RhB in P63/mmc | r2SCAN meta-GGA | 1D u_rms(Rh) at 298 K 0.057 angstrom | 1D u_rms(B) at 298 K 0.075 angstrom
gillespite-type CaCrSi4O10 | r²SCAN+U | 1D u_rms(Ca) at 298 K 0.091 angstrom | 1D u_rms(Cr) at 298 K 0.082 angstrom | 1D u_rms(Si) at 298 K 0.076 angstrom | 1D u_rms(O) at 298 K 0.116 angstrom
AgIn3As2Se2 in P-4m2 | r²SCAN+rVV10 | 1D u_rms(Ag) at 298 K 0.213 angstrom | 1D u_rms(In) at 298 K 0.119 angstrom | 1D u_rms(As) at 298 K 0.109 angstrom | 1D u_rms(Se) at 298 K 0.139 angstrom
YAl2Ge2 in P-3m1 | r2SCAN meta-GGA | 1D u_rms(Y) at 298 K 0.086 angstrom | 1D u_rms(Al) at 298 K 0.093 angstrom | 1D u_rms(Ge) at 298 K 0.084 angstrom
strontium dodecaaluminate (SrAl12O19) in P63mc | r2SCAN meta-GGA | 1D u_rms(Sr) at 298 K 0.076 angstrom | 1D u_rms(Al) at 298 K 0.057 angstrom | 1D u_rms(O) at 298 K 0.062 angstrom
Sc7BCl12 in R3 | r2SCAN meta-GGA | 1D u_rms(Sc) at 298 K 0.094 angstrom | 1D u_rms(B) at 298 K 0.091 angstrom | 1D u_rms(Cl) at 298 K 0.112 angstrom
Y5Ir3 in P4/ncc | r2SCAN meta-GGA | 1D u_rms(Y) at 298 K 0.092 angstrom | 1D u_rms(Ir) at 298 K 0.094 angstrom
FeGaIrO6 in P-31c | r²SCAN+U | 1D u_rms(Fe) at 298 K 0.070 angstrom | 1D u_rms(Ga) at 298 K 0.067 angstrom | 1D u_rms(Ir) at 298 K 0.052 angstrom | 1D u_rms(O) at 298 K 0.071 angstrom
SrCaY4S8 in R3m | r²SCAN+rVV10 | 1D u_rms(Sr) at 298 K 0.119 angstrom | 1D u_rms(Ca) at 298 K 0.113 angstrom | 1D u_rms(Y) at 298 K 0.105 angstrom | 1D u_rms(S) at 298 K 0.112 angstrom
CdGaON in Pca21 | r2SCAN meta-GGA | 1D u_rms(Cd) at 298 K 0.091 angstrom | 1D u_rms(Ga) at 298 K 0.067 angstrom | 1D u_rms(O) at 298 K 0.088 angstrom | 1D u_rms(N) at 298 K 0.073 angstrom
Ca3GeO4Cl2 in Pnma | r2SCAN meta-GGA | 1D u_rms(Ca) at 298 K 0.101 angstrom | 1D u_rms(Ge) at 298 K 0.077 angstrom | 1D u_rms(O) at 298 K 0.098 angstrom | 1D u_rms(Cl) at 298 K 0.151 angstrom
InAl2CrS6 in C2/c | r2SCAN meta-GGA | 1D u_rms(In) at 298 K 0.095 angstrom | 1D u_rms(Al) at 298 K 0.087 angstrom | 1D u_rms(Cr) at 298 K 0.077 angstrom | 1D u_rms(S) at 298 K 0.095 angstrom
Ba3MgRhO6 in R-3c | r2SCAN meta-GGA | 1D u_rms(Ba) at 298 K 0.080 angstrom | 1D u_rms(Mg) at 298 K 0.084 angstrom | 1D u_rms(Rh) at 298 K 0.061 angstrom | 1D u_rms(O) at 298 K 0.088 angstrom
Ba2Y2O5 in C2/m | r2SCAN meta-GGA | 1D u_rms(Ba) at 298 K 0.084 angstrom | 1D u_rms(Y) at 298 K 0.071 angstrom | 1D u_rms(O) at 298 K 0.091 angstrom
defect chalcopyrite CdAl2Te4 in I-4 | r²SCAN+rVV10 | 1D u_rms(Cd) at 298 K 0.135 angstrom | 1D u_rms(Al) at 298 K 0.116 angstrom | 1D u_rms(Te) at 298 K 0.116 angstrom
K2CrH2F8 in P21/c | r²SCAN+U | 1D u_rms(K) at 298 K 0.148 angstrom | 1D u_rms(Cr) at 298 K 0.119 angstrom | 1D u_rms(H) at 298 K 0.192 angstrom | 1D u_rms(F) at 298 K 0.166 angstrom
Cu2SiS3 in Fdd2 | r2SCAN meta-GGA | 1D u_rms(Cu) at 298 K 0.121 angstrom | 1D u_rms(Si) at 298 K 0.082 angstrom | 1D u_rms(S) at 298 K 0.089 angstrom
B19 MoIr in Pmma | r2SCAN meta-GGA | 1D u_rms(Mo) at 298 K 0.052 angstrom | 1D u_rms(Ir) at 298 K 0.048 angstrom
beta-uranous-uranic oxide | r²SCAN+U | 1D u_rms(U) at 298 K 0.060 angstrom | 1D u_rms(O) at 298 K 0.110 angstrom
matlockite-type samarium oxide chloride | r2SCAN meta-GGA | 1D u_rms(Sm) at 298 K 0.072 angstrom | 1D u_rms(O) at 298 K 0.079 angstrom | 1D u_rms(Cl) at 298 K 0.107 angstrom
Ca2HfSnO6 in P21/c | r2SCAN meta-GGA | 1D u_rms(Ca) at 298 K 0.082 angstrom | 1D u_rms(Hf) at 298 K 0.055 angstrom | 1D u_rms(Sn) at 298 K 0.053 angstrom | 1D u_rms(O) at 298 K 0.081 angstrom
Ba3ErRu2O9 in P63/mmc | r2SCAN meta-GGA | 1D u_rms(Ba) at 298 K 0.090 angstrom | 1D u_rms(Er) at 298 K 0.059 angstrom | 1D u_rms(Ru) at 298 K 0.057 angstrom | 1D u_rms(O) at 298 K 0.094 angstrom
CsAgO in I4/mmm | r²SCAN+rVV10 | 1D u_rms(Cs) at 298 K 0.145 angstrom | 1D u_rms(Ag) at 298 K 0.138 angstrom | 1D u_rms(O) at 298 K 0.148 angstrom
RaAl4S7 in Pmn21 | r2SCAN meta-GGA | 1D u_rms(Ra) at 298 K 0.144 angstrom | 1D u_rms(Al) at 298 K 0.098 angstrom | 1D u_rms(S) at 298 K 0.107 angstrom
Gd2VO4(AsO4) in I-4m2 | r2SCAN meta-GGA | 1D u_rms(Gd) at 298 K 0.069 angstrom | 1D u_rms(V) at 298 K 0.068 angstrom | 1D u_rms(As) at 298 K 0.067 angstrom | 1D u_rms(O) at 298 K 0.096 angstrom
Rb2FeF5 in Pnma | r²SCAN+U | 1D u_rms(Rb) at 298 K 0.130 angstrom | 1D u_rms(Fe) at 298 K 0.094 angstrom | 1D u_rms(F) at 298 K 0.136 angstrom
La6TaO12 in R-3 | r2SCAN meta-GGA | 1D u_rms(La) at 298 K 0.079 angstrom | 1D u_rms(Ta) at 298 K 0.066 angstrom | 1D u_rms(O) at 298 K 0.093 angstrom
zinc-blende ZnS in F-43m | r2SCAN meta-GGA | 1D u_rms(Zn) at 298 K 0.102 angstrom | 1D u_rms(S) at 298 K 0.089 angstrom
K2LiVO4 in C2/m | r2SCAN meta-GGA | 1D u_rms(K) at 298 K 0.135 angstrom | 1D u_rms(Li) at 298 K 0.121 angstrom | 1D u_rms(V) at 298 K 0.092 angstrom | 1D u_rms(O) at 298 K 0.132 angstrom
Nb4GaC3 in P63/mmc | r2SCAN meta-GGA | 1D u_rms(Nb) at 298 K 0.050 angstrom | 1D u_rms(Ga) at 298 K 0.087 angstrom | 1D u_rms(C) at 298 K 0.059 angstrom
Hg3ZnS4 in P-43m | r²SCAN+rVV10 | 1D u_rms(Hg) at 298 K 0.182 angstrom | 1D u_rms(Zn) at 298 K 0.127 angstrom | 1D u_rms(S) at 298 K 0.128 angstrom
t-CPPD (Ca2P2O7·2H2O) | r2SCAN meta-GGA | 1D u_rms(Ca) at 298 K 0.092 angstrom | 1D u_rms(H) at 298 K 0.168 angstrom | 1D u_rms(P) at 298 K 0.080 angstrom | 1D u_rms(O) at 298 K 0.108 angstrom